Computed values

optB88-vdW//r2SCAN+rVV10 gives the reaction Si-H* + B2H6 → Si-B2H5* + H2 on H-terminated Si0.5Ge0.5(100)-(2×1) (one H per dimer atom) (1.22 nm² of surface per supercell) (remark: r2SCAN+rVV10 missed its lab check on barriers; an approximate top, which may be no true saddle; one random arrangement of the alloy) a barrier height measured from the adsorbed state of 1.75 eV and an apparent barrier (transition state vs. separated reactants) of 1.48 eV.

transition-state theory on HSE06-D3(BJ)//r2SCAN+rVV10 predicts that the reaction O-H* + MoCl5 → O-MoCl4* + HCl at a full inhibitor layer of butanal (bound by butanal + H* → C4H9O*; 3.0 per nm²), less one molecule per cell, on hydroxylated ZrO2(-111) in the monoclinic phase, with 4.5 bridging OH/nm² (at a gas pressure of 10 Pa, in a 1.33 nm² simulation cell) (remark: not checked against measurements; with estimated vibrations) has a log10 of the surface reaction rate constant relative to the adsorbed state, k in s⁻¹, T = 400 °C of 9.0.

transition-state theory on optB88-vdW//r2SCAN+rVV10 predicts that the reaction [C8H17S]* + Ru(tmm)(CO)3 → [C8H17S]Ru(tmm)(CO)2* + CO (Ru(tmm)(CO)3 = tricarbonyl(trimethylenemethane)ruthenium) at a full inhibitor layer of 1-octanethiol (bound by OctSH → C8H17S* + ½ H2; 5.6 per nm²), less one molecule per cell, on pristine (100) surface of TiN (at a gas pressure of 10 Pa, in a 1.78 nm² simulation cell) (remark: not checked against measurements; from a constrained structure, not a true saddle; its electronic state is in doubt; the reference layer relaxed to a lower form; with estimated vibrations) has an Arrhenius activation energy of the reaction from the adsorbed state at 250 °C of 3.35 eV and a log10 of the surface reaction rate constant relative to the adsorbed state, k in s⁻¹, T = 250 °C of -21.0.

transition-state theory on r2SCAN+rVV10 gives the reaction O-H* + Ru(EtCp)2 → O-Ru(EtCp)* + EtCpH (Ru(EtCp)2 = bis(ethylcyclopentadienyl)ruthenium) on native-oxide model for ruthenium consisting of a disordered RuO2 layer on Ru(0001) with 3.8 OH per square nanometre (at a gas pressure of 10 Pa, in a 1.57 nm² simulation cell) (remark: this method missed its lab check on sticking probabilities; a lower path may exist; an upper limit; one patch of a glass that a learned potential made; with estimated vibrations) a log10(ν / s⁻¹) of the reaction out of the adsorbed state at 250 °C of 11.8 and a log10 of the surface reaction rate constant relative to the adsorbed state, k in s⁻¹, T = 250 °C of -2.3.

rev-vdW-DF2//r2SCAN+rVV10 gives the reaction CoCp(CO)2 → Co(CO)2* + C5H5* (CoCp(CO)2 = dicarbonyl(cyclopentadienyl)cobalt) on bare (0001) face of cobalt (0.84 nm² of surface per supercell) (remark: r2SCAN+rVV10 missed its lab check on barriers; a higher saddle may lie on the way; a lower path may exist; a structure isn't fully relaxed; an unconfirmed saddle; other bonds change too) a barrier height measured from the adsorbed state of 0.30 eV, an apparent barrier (transition state vs. separated reactants) of -2.24 eV and a largest Ea from a path minimum of 0.04 eV.

rev-vdW-DF2//r2SCAN+rVV10 predicts that RuO4 adsorbed on a full inhibitor layer of butyltrihydroxysilane (bound by Si(nBu)(OH)3 → SiC4H11O3* + ½ H2; 5.4 per nm²) on bare (111) face of copper (1.48 nm² of surface per supercell) (remark: not checked against measurements; the reference layer relaxed to a lower form) has an adsorption energy for molecular (undissociated) adsorption, negative if favourable of -0.37 eV.

transition-state theory on r2SCAN+rVV10 predicts that bis(ethylcyclopentadienyl)ruthenium adsorbed on aminated monoclinic HfO2(001) surface with 3.8 NH2 and 3.8 OH groups per nm² (all in bridging sites) (at a gas pressure of 10 Pa, in a 1.06 nm² simulation cell) (remark: not checked against measurements; crowded by its periodic images; the slab has a lower form) has a log10 of the fractional coverage of physisorbed or chemisorbed intact molecules in equilibrium with the gas at 250 °C, not counting reactions of -5.2.

rev-vdW-DF2//r2SCAN+rVV10 gives the reaction Ru(tmm)(CO)3 → C7H5O3Ru* + H* (by C-H scission, and then H2O leaves to the gas; Ru(tmm)(CO)3 = tricarbonyl(trimethylenemethane)ruthenium) at a full inhibitor layer of 3-hexyne (bound by hexyne + H* → C6H11*; 2.8 per nm²), less one molecule per cell, on wurtzite-structure (B4) CoO(0001) with 5.7 bridging OH per nm², standing in for the native oxide of cobalt (1.40 nm² of surface per supercell) (remark: not checked against measurements; this method nearly closes the oxide's gap) a reaction energy to the adsorbed products, relative to the separated reactants of 0.15 eV and a ΔE_rxn (separated reactants → separated products) of 0.93 eV.